Simulation summary

Formula & Space group & System & Theory & Result & experimental value \\
\hline
B2 AuY & - & - & GGA-PBEsol & density ρ 10.63 g/cc; mean nearest-neighbour (NN) spacing 3.072 angstrom; a 3.548 angstrom; average distance from the Y site to its 8 nearest neighbors 3.072 angstrom & a = 3.559 Å (CsCl type, 298 K) \\
LaAg$_2$ & P6/mmm, No. 191 & - & GGA-PBEsol & lowest zone-center optical phonon frequency (negative if imaginary) 75.49 cm-1 & - \\
breithauptite (NiSb) & P63/mmc & +2% uniaxial strain along [0001], other dimensions held & MACE-MPA-0 (machine-learned potential) & energy difference ΔE with respect to the unstrained lattice 3.703 meV per atom; uniaxial stress (tension positive) 3.242 GPa & - \\
Sb2GaAs3 & I-4m2 & on the lattice of In2GaAs3 & GGA-PBEsol & theoretical VBM–CBM gap 0.00 eV & - \\